r2SCAN+rVV10 predicts that KPbScCl$_{6}$ in No. 163 has a K 3p orbital occupancy per atom of 6.0, a DOS-weighted average of E − E$_{VBM}$ over occupied K 3p states of -11.42 eV, a Pb 6s orbital occupancy per atom of 2.0, a DOS-weighted average of E − E$_{VBM}$ over occupied Pb 6s states of -5.54 eV, a Pb 6p orbital occupancy per atom of 1.2 and a Sc 3d orbital occupancy per atom of 1.5. r²SCAN predicts that VRh$_{6}$Sn in No. 123 has a Sn 5p orbital occupancy per atom of 2.5 and a tin 5p band centre (filled states only, Fermi level at zero) of -4.39 eV. r²SCAN predicts that PbErCuSe3 in Pnma has a Se 4p orbital occupancy per atom of 4.7 and a DOS-weighted average of E − E$_{VBM}$ over occupied Se 4p states of -2.82 eV. r²SCAN predicts that TiMnSi$_{4}$ in No. 3 has a Ti 3d orbital occupancy per atom of 3.3, a titanium 3d band centre (filled states only, Fermi level at zero) of -2.17 eV, a Mn 3d orbital occupancy per atom of 6.0, a manganese 3d band centre (filled states only, Fermi level at zero) of -2.55 eV, a Si 3p orbital occupancy per atom of 2.8 and a silicon 3p band centre (filled states only, Fermi level at zero) of -4.80 eV. r²SCAN predicts that SrZnOSe in P63mc has a Zn 3d orbital occupancy per atom of 10, a DOS-weighted average of E − E$_{VBM}$ over occupied Zn 3d states of -5.77 eV, an O 2p orbital occupancy per atom of 5.4, a DOS-weighted average of E − E$_{VBM}$ over occupied O 2p states of -1.62 eV, a Se 4p orbital occupancy per atom of 5.3 and a DOS-weighted average of E − E$_{VBM}$ over occupied Se 4p states of -1.97 eV. r²SCAN gives Ca2Ir4Ga3Ge in P-4m2 a Ge 4s orbital occupancy per atom of 1.4, a germanium 4s band centre (filled states only, Fermi level at zero) of -9.37 eV, a Ge 4p orbital occupancy per atom of 2.7 and a germanium 4p band centre (filled states only, Fermi level at zero) of -4.17 eV. r²SCAN gives TlRa2SbO6 in Fm-3m a Sb 5p orbital occupancy per atom of 1.1, an antimony 5p band centre (filled states only, Fermi level at zero) of -4.05 eV, an O 2p orbital occupancy per atom of 5.2 and an oxygen 2p band centre (filled states only, Fermi level at zero) of -1.51 eV. r²SCAN gives Au$_{4}$In$_{3}$Sn$_{3}$ in No. 156 a Sn 5s orbital occupancy per atom of 1.6, a tin 5s band centre (filled states only, Fermi level at zero) of -7.00 eV, a Sn 5p orbital occupancy per atom of 2.6 and a tin 5p band centre (filled states only, Fermi level at zero) of -3.43 eV. r²SCAN gives Hf$_{5}$Co$_{2}$In$_{4}$ in No. 55 an In 5p orbital occupancy per atom of 2.4 and an indium 5p band centre (filled states only, Fermi level at zero) of -3.25 eV. r2SCAN+U gives K2NpSnBr8 in P2/m a K 3p orbital occupancy per atom of 6.0, a DOS-weighted average of E − E$_{VBM}$ over occupied K 3p states of -12.83 eV, a Np 6d orbital occupancy per atom of 2.2, a Np 5f orbital occupancy per atom of 3.8, a DOS-weighted average of E − E$_{VBM}$ over occupied Np 5f states of -2.19 eV and a Sn 5s orbital occupancy per atom of 1.9. r²SCAN gives Ba$_{2}$PtIrN$_{2}$ in No. 47 a Ba 5p orbital occupancy per atom of 5.9, a barium 5p band centre (filled states only, Fermi level at zero) of -13.24 eV, a Pt 5d orbital occupancy per atom of 8.5, a platinum 5d band centre (filled states only, Fermi level at zero) of -3.63 eV, an Ir 5d orbital occupancy per atom of 7.7 and an iridium 5d band centre (filled states only, Fermi level at zero) of -2.48 eV. r²SCAN predicts that LiRuGa2 in Fm-3m has a Ru 4d orbital occupancy per atom of 7.6, a ruthenium 4d band centre (filled states only, Fermi level at zero) of -2.23 eV, a Ga 4s orbital occupancy per atom of 1.1, a gallium 4s band centre (filled states only, Fermi level at zero) of -7.26 eV, a Ga 4p orbital occupancy per atom of 2.1 and a gallium 4p band centre (filled states only, Fermi level at zero) of -3.80 eV. r2SCAN+U+rVV10 predicts that K$_{3}$CaCr$_{2}$Cl$_{9}$ in No. 164 has a K 3p orbital occupancy per atom of 6.0, a potassium 3p band centre (filled states only, Fermi level at zero) of -14.64 eV, a Cr 3d orbital occupancy per atom of 4.6, a chromium 3d band centre (filled states only, Fermi level at zero) of -2.62 eV, a Cl 3p orbital occupancy per atom of 5.7 and a chlorine 3p band centre (filled states only, Fermi level at zero) of -4.38 eV. r²SCAN predicts that AlCr$_{2}$S$_{4}$ in No. 227 has an Al 3p orbital occupancy per atom of 1.6, a Cr 3d orbital occupancy per atom of 4.7, a chromium 3d band centre (filled states only, Fermi level at zero) of -3.30 eV, a S 3p orbital occupancy per atom of 4.8 and a sulfur 3p band centre (filled states only, Fermi level at zero) of -4.78 eV. r²SCAN gives Ir$_{3}$Sn$_{7}$ in No. 229 an Ir 5d orbital occupancy per atom of 8.1, an iridium 5d band centre (filled states only, Fermi level at zero) of -3.52 eV, a Sn 5s orbital occupancy per atom of 1.4, a tin 5s band centre (filled states only, Fermi level at zero) of -7.84 eV, a Sn 5p orbital occupancy per atom of 2.5 and a tin 5p band centre (filled states only, Fermi level at zero) of -4.12 eV. r2SCAN+rVV10 predicts that PtSn$_{5}$Se$_{4}$ in No. 139 has a Pt 5d orbital occupancy per atom of 9.1, a platinum 5d band centre (filled states only, Fermi level at zero) of -3.16 eV, a Sn 5s orbital occupancy per atom of 1.8, a tin 5s band centre (filled states only, Fermi level at zero) of -6.48 eV, a Sn 5p orbital occupancy per atom of 1.9 and a Se 4p orbital occupancy per atom of 4.5. r²SCAN predicts that Ca3Ir2As3 in Cmcm has an Ir 5d orbital occupancy per atom of 8.3, an iridium 5d band centre (filled states only, Fermi level at zero) of -2.78 eV, an As 4s orbital occupancy per atom of 1.7, an arsenic 4s band centre (filled states only, Fermi level at zero) of -11.61 eV, an As 4p orbital occupancy per atom of 4.0 and an arsenic 4p band centre (filled states only, Fermi level at zero) of -3.72 eV. r²SCAN predicts that ordered TiSb$_{0.5}$P$_{0.5}$ in No. 194 has a Ti 3d orbital occupancy per atom of 3.0, a titanium 3d band centre (filled states only, Fermi level at zero) of -2.22 eV, a Sb 5s orbital occupancy per atom of 1.6, an antimony 5s band centre (filled states only, Fermi level at zero) of -9.70 eV, a Sb 5p orbital occupancy per atom of 3.7 and an antimony 5p band centre (filled states only, Fermi level at zero) of -3.03 eV. r²SCAN gives Dy$_{3}$S$_{2}$Cl$_{5}$ in No. 62 a Dy 5d orbital occupancy per atom of 1.7, a S 3p orbital occupancy per atom of 4.7, a DOS-weighted average of E − E$_{VBM}$ over occupied S 3p states of -1.27 eV, a Cl 3p orbital occupancy per atom of 5.4 and a DOS-weighted average of E − E$_{VBM}$ over occupied Cl 3p states of -2.75 eV. r²SCAN gives La$_{2}$MgAu$_{4}$Zn$_{3}$ in No. 115 a Zn 3d orbital occupancy per atom of 10 and a zinc 3d band centre (filled states only, Fermi level at zero) of -7.47 eV. r2SCAN+rVV10 gives C$_{8}$H$_{8}$Cl$_{2}$CoN$_{4}$S$_{2}$ in No. 15 a Co 3d orbital occupancy per atom of 7.3, a DOS-weighted average of E − E$_{VBM}$ over occupied Co 3d states of -2.00 eV, a C 2p orbital occupancy per atom of 2.4, a DOS-weighted average of E − E$_{VBM}$ over occupied C 2p states of -6.15 eV, a N 2p orbital occupancy per atom of 3.3 and a DOS-weighted average of E − E$_{VBM}$ over occupied N 2p states of -6.35 eV. r²SCAN predicts that La$_{5}$Sn in No. 12 has a Sn 5p orbital occupancy per atom of 2.8 and a tin 5p band centre (filled states only, Fermi level at zero) of -1.93 eV. r²SCAN gives CrCo$_{6}$Ga$_{5}$ in No. 65 a Ga 4p orbital occupancy per atom of 2.4 and a gallium 4p band centre (filled states only, Fermi level at zero) of -4.38 eV. r2SCAN+rVV10 predicts that C12H16N6O2 in C2/c has a C 2p orbital occupancy per atom of 2.5, a DOS-weighted average of E − E$_{VBM}$ over occupied C 2p states of -5.91 eV, a H 1s orbital occupancy per atom of 0.6, a DOS-weighted average of E − E$_{VBM}$ over occupied H 1s states of -6.18 eV, an O 2p orbital occupancy per atom of 4.1 and a DOS-weighted average of E − E$_{VBM}$ over occupied O 2p states of -5.23 eV. r²SCAN predicts that Pt$_{7}$Zn$_{3}$ in No. 12 has a Pt 5d orbital occupancy per atom of 9.1, a platinum 5d band centre (filled states only, Fermi level at zero) of -3.31 eV, a Zn 3d orbital occupancy per atom of 10 and a zinc 3d band centre (filled states only, Fermi level at zero) of -7.21 eV. r2SCAN+U gives Cs$_{2}$NpO$_{2}$Br$_{4}$ in No. 12 an O 2p orbital occupancy per atom of 4.2, a DOS-weighted average of E − E$_{VBM}$ over occupied O 2p states of -3.24 eV, a Br 4p orbital occupancy per atom of 5.5 and a DOS-weighted average of E − E$_{VBM}$ over occupied Br 4p states of -0.99 eV. r²SCAN predicts that Re$_{2}$SbO$_{6}$ in No. 15 has a Re 5d orbital occupancy per atom of 4.5, a rhenium 5d band centre (filled states only, Fermi level at zero) of -5.08 eV, a Sb 5s orbital occupancy per atom of 1.6, an antimony 5s band centre (filled states only, Fermi level at zero) of -7.79 eV, a Sb 5p orbital occupancy per atom of 1.4 and an antimony 5p band centre (filled states only, Fermi level at zero) of -5.47 eV. r2SCAN+rVV10 predicts that Tl4La3PuS8 in R-3m has a Tl 6s orbital occupancy per atom of 1.9, a DOS-weighted average of E − E$_{VBM}$ over occupied Tl 6s states of -4.69 eV, a Tl 6p orbital occupancy per atom of 0.9, a La 5d orbital occupancy per atom of 1.7, a La 4f orbital occupancy per atom of 0.2 and a DOS-weighted average of E − E$_{VBM}$ over occupied La 4f states of -2.02 eV. r²SCAN predicts that YMnIrGe2 in I-4m2 has a Ge 4s orbital occupancy per atom of 1.3, a germanium 4s band centre (filled states only, Fermi level at zero) of -9.84 eV, a Ge 4p orbital occupancy per atom of 3.1 and a germanium 4p band centre (filled states only, Fermi level at zero) of -3.96 eV. r²SCAN gives Au4Zn3In in Pmma an In 5p orbital occupancy per atom of 2.9 and an indium 5p band centre (filled states only, Fermi level at zero) of -4.20 eV. r²SCAN predicts that CrRh$_{6}$Ga in No. 123 has a Cr 3d orbital occupancy per atom of 4.9, a chromium 3d band centre (filled states only, Fermi level at zero) of -2.31 eV, a Rh 4d orbital occupancy per atom of 8.2, a rhodium 4d band centre (filled states only, Fermi level at zero) of -2.88 eV, a Ga 4s orbital occupancy per atom of 1.2 and a gallium 4s band centre (filled states only, Fermi level at zero) of -7.12 eV. r²SCAN predicts that La$_{2}$GaAl$_{2}$ in No. 12 has a La 5d orbital occupancy per atom of 2.1, a lanthanum 5d band centre (filled states only, Fermi level at zero) of -1.45 eV, a La 4f orbital occupancy per atom of 0.1, a lanthanum 4f band centre (filled states only, Fermi level at zero) of -1.17 eV, a Ga 4s orbital occupancy per atom of 1.0 and a gallium 4s band centre (filled states only, Fermi level at zero) of -6.60 eV.